Calculations on ilmenite CdSnO<sub>3</sub> (#148) with r2SCAN yield a highest phonon frequency of 628 cm-1, a mean phonon frequency of 328 cm-1, a Debye temperature of the mean phonon frequency of 629 K, a widest phonon gap of 54 cm-1, a zero point energy of 61.0 meV/atom and an isochoric specific heat at 298 K of 0.353 J/(g K).
With r2SCAN, we obtain for CdGeO3 ilmenite (R-3) a highest phonon frequency of 709 cm-1, a mean phonon frequency of 365 cm-1, a Debye temperature of the mean phonon frequency of 700 K, a widest phonon gap of 16 cm-1, a zero point energy of 67.8 meV/atom and an isochoric specific heat at 298 K of 0.404 J/(g K).
With r2SCAN, we obtain for β-AgVO<sub>3</sub> (#8) a highest phonon frequency of 919 cm-1, a highest longitudinal phonon frequency at gamma of 919 cm-1, a mean phonon frequency of 341 cm-1, a Debye temperature of the mean phonon frequency of 654 K, a widest phonon gap of 0 cm-1 and a zero point energy of 63.4 meV/atom.
With r2SCAN, we obtain for trigonal LaAgZnAs<sub>2</sub> (#156) a highest phonon frequency of 204 cm-1 and a highest longitudinal phonon frequency at gamma of 201 cm-1.
Calculations on rhombohedral CsBe<sub>2</sub>(BO<sub>3</sub>)F<sub>2</sub> (#155) with r2SCAN yield a highest phonon frequency of 1405 cm-1, a highest longitudinal phonon frequency at gamma of 1380 cm-1, a mean phonon frequency of 516 cm-1, a Debye temperature of the mean phonon frequency of 989 K, a widest phonon gap of 235 cm-1 and a zero point energy of 95.9 meV/atom.
With r2SCAN, we obtain for cubic AuIn<sub>5</sub>S<sub>8</sub> (#216) (remark: may be too low, without LO-TO splitting) a highest phonon frequency of 367 cm-1.
With r2SCAN, we obtain for YVS3 (Pnma) (remark: may be too low, without LO-TO splitting) a highest phonon frequency of 345 cm-1.
With r2SCAN, we obtain for monoclinic Sr<sub>2</sub>Pd<sub>2</sub>In (#15) a highest phonon frequency of 164 cm-1, a mean phonon frequency of 100 cm-1, a Debye temperature of the mean phonon frequency of 192 K, a widest phonon gap of 12 cm-1, a zero point energy of 18.6 meV/atom and an isochoric specific heat at 298 K of 0.243 J/(g K).
With r2SCAN, we obtain for trigonal BaGaPO (#156) a highest phonon frequency of 645 cm-1, a highest longitudinal phonon frequency at gamma of 644 cm-1, a mean phonon frequency of 223 cm-1, a Debye temperature of the mean phonon frequency of 427 K, a widest phonon gap of 144 cm-1 and a zero point energy of 41.4 meV/atom.
Calculations on orthorhombic ordered Bi<sub>2</sub>Se<sub>1.5</sub>S<sub>1.5</sub> (#26) with r2SCAN+rVV10 yield a highest phonon frequency of 280 cm-1, a mean phonon frequency of 129 cm-1, a Debye temperature of the mean phonon frequency of 247 K, a widest phonon gap of 0 cm-1, a zero point energy of 23.9 meV/atom and an isochoric specific heat at 298 K of 0.205 J/(g K).
Calculations on triclinic Co<sub>2</sub>GeO<sub>3</sub> (#2) with r2SCAN+U yield a highest phonon frequency of 692 cm-1, a highest longitudinal phonon frequency at gamma of 689 cm-1, a mean phonon frequency of 305 cm-1, a Debye temperature of the mean phonon frequency of 585 K, a widest phonon gap of 21 cm-1 and a zero point energy of 56.7 meV/atom.
Calculations on triclinic Mg<sub>2</sub>MnSbO<sub>6</sub> (#1) with r2SCAN+U yield a highest phonon frequency of 737 cm-1, a highest longitudinal phonon frequency at gamma of 735 cm-1, a mean phonon frequency of 393 cm-1, a Debye temperature of the mean phonon frequency of 754 K, a widest phonon gap of 28 cm-1 and a zero point energy of 73.1 meV/atom.